Computed values

crystal, symmetry, system, functional, remark, result
PdAg2(001) surface, Pnma, 4.5-Å-thick slab, HSE06, doubtful, density of states N(E) averaged over approximately E_F ± 0.2 eV 0.281 states/eV per atom
Rh4PtAl5(110) surface, P4/mmm, 6.2-Å-thick slab, WC, -, density of states N(E) averaged over approximately E_F ± 0.2 eV 0.475 states/eV per atom
PdAu8, I4/mmm, -, PBEsol, -, density of states N(E) averaged over approximately E_F ± 0.2 eV 0.290 states/eV per atom; Hill shear modulus 27.29 GPa; Hill-averaged Young's modulus 77.90 GPa; elastic constant C11 224.5 GPa; elastic constant C12 147.6 GPa; elastic constant C13 167.7 GPa
HfNbAu, P4/nmm, -, PBEsol, -, density of states N(E) averaged over approximately E_F ± 0.2 eV 0.776 states/eV per atom; Hill shear modulus 60.95 GPa; Hill-averaged Young's modulus 163.0 GPa; elastic constant C11 230.2 GPa; elastic constant C12 127.7 GPa; elastic constant C13 133.7 GPa
Mg4RhNi(110) surface, P4/mmm, 4.4-Å-thick slab, HSE06, -, density of states N(E) averaged over approximately E_F ± 0.2 eV 0.451 states/eV per atom
SrPtZn(11-20) surface, P63/mmc, 8.7-Å-thick slab, r2SCAN, doubtful, density of states N(E) averaged over approximately E_F ± 0.2 eV 0.360 states/eV per atom
ZrV2Ga4(101) surface, I4/mmm, 8.0-Å-thick slab, PBEsol, -, density of states N(E) averaged over approximately E_F ± 0.2 eV 0.889 states/eV per atom
LaRh2B2N, I4/mmm, -, MS0, -, density of states N(E) averaged over approximately E_F ± 0.2 eV 0.158 states/eV per atom
La2AuGe, Fm-3m, -, r2SCAN+SOC, -, density of states N(E) averaged over approximately E_F ± 0.2 eV 1.212 states/eV per atom; average v_F 2.291 10⁵ m/s
BaPd2InAl(100) surface, P4/nmm, 6.8-Å-thick slab, WC, -, density of states N(E) averaged over approximately E_F ± 0.2 eV 0.548 states/eV per atom
ZrCu2Sn, P63/mmc, "(10-10) surface, 3.7 Å film", HSE06, -, density of states N(E) averaged over approximately E_F ± 0.2 eV 0.212 states/eV per atom
Mn3Fe4, C2/m, -, HSE06, -, density of states N(E) averaged over approximately E_F ± 0.2 eV 0.421 states/eV per atom; spin polarization around the Fermi energy -56.04 %; largest atomic spin magnetic moment 3.602 Bohr magnetons
Ag2Al, P21/m, -, LDA, -, density of states N(E) averaged over approximately E_F ± 0.2 eV 0.273 states/eV per atom
YPd2Si2, -, "(100) surface slab, ~8 Å thick, outermost Pd replaced by Ni", v2-sregTM, doubtful, density of states N(E) averaged over approximately E_F ± 0.2 eV 0.577 states/eV per atom
Zr2O, -, "(010) surface slab, approximately 8 Å thick", LDA, -, density of states N(E) averaged over approximately E_F ± 0.2 eV 1.202 states/eV per atom
Sr2Pd2In3(001) surface, C2/m, 13.9-Å-thick slab, HSE06, -, density of states N(E) averaged over approximately E_F ± 0.2 eV 0.468 states/eV per atom